Simulation summary

Task: estimate the PET-OMAD-S (machine-learned potential) result for Mg4IrAuSn2 [P-6m2].
Answer: compression modulus 81 GPa

Task: estimate the rVV10 result for Bi<sub>2</sub>BrCl<sub>2</sub>I<sub>3</sub> [P1].
Answer: compression modulus 11 GPa